single O vacancy near where HfO2 meets the In-terminated (001) face of InP, 0.3 Å into the amorphous HfO2 from interface 1, the upper cation-terminated (001) face of InP against HfO2, at a site bonded to 1 Hf + 2 In by HSE06 (remark: one site in one model; a metastable level; includes a wider rearrangement of the stack; this method missed its lab check; includes rebonding) -> optical (vertical) defect level for charge +1 → 0, referenced to the valence band edge of InP 1.95 eV, E(q = 0, geometry of q = +1) − E(q = 0, relaxed geometry) 1.10 eV, optical (vertical) defect level for charge 0 → +1, referenced to the valence band edge of InP 0.63 eV, E(q = +1, geometry of q = 0) − E(q = +1, relaxed geometry) 0.22 eV, ΔQ (+1/0) 13.1 amu^½ Å
an In vacancy near the interface of Al2O3 on In-terminated InP(001), 1.2 Å into the InP from interface 1, the upper cation-terminated (001) face of InP against Al2O3, at a site bonded to 2 O + 2 P by HSE06 (remark: one site in one model; a metastable level; the defect moves or rebonds away from this site; includes a wider rearrangement of the stack; not converged with the cell's size; this method missed its lab check; includes rebonding) -> optical (vertical) defect level for charge 0 → +1, referenced to the valence band edge of InP 0.66 eV, E(q = +1, geometry of q = 0) − E(q = +1, relaxed geometry) 0.58 eV, ΔQ (+1/0) 22.8 amu^½ Å